- wurtzite zinc monosulfide, gallium substitutional on zinc (Ga_Zn), 12.5% Ga doping: PBEsol calculated widest gap near the Fermi level 1.553 eV, calculated gap between filled and empty levels 0.000 eV [experimental value: undoped ZnS (2H, P63mc): band gap 3.91 eV (2 K, gap at Gamma)]
- ordered Sn0.2Si0.8C (No. 82), neutral tin on the silicon site (Sn_Si), 30-atom host supercell: HSE06+D3(BJ) calculated widest gap near the Fermi level 2.426 eV, calculated gap between filled and empty levels 2.426 eV